Computed values

r2SCAN+rVV10 predicts that a vacuum-separated HfO2 (-111) slab containing 5 cation layers and constructed from the monoclinic structure (space group P21/c) (each surface carrying 4 added H2O per 44 Å²) (remark: not checked against measurements) has an energy relative to the bulk monoclinic (P21/c) phase and free H2O at 0 K of -107.4 meV per cation.
LDA on r2SCAN+rVV10 geometries predicts that a free-standing (111) film of 3 cation layers cut from monoclinic (P21/c) Hf0.5Zr0.5O2 (Hf and Zr in alternate planes, with 4 H2O taken up on each face per 49 Å² cell) (remark: not checked against measurements) has an energy relative to the bulk monoclinic (P21/c) phase and free H2O at 0 K of -268.8 meV per cation.
r2SCAN+rVV10 predicts that a nonpolar o-phase (Pbcn) ZrO2 (011) film with 8 layers of metal ions and vacuum on both sides (3 adsorbed H2O per face per 38 Å² surface unit cell, indices based on a 5.0 × 5.6 × 5.2 Å unit cell) (remark: not checked against measurements; the Pbcn crystal isn't quite a minimum) has an energy relative to the bulk monoclinic (P21/c) phase and free H2O at 0 K of 100.5 meV per cation.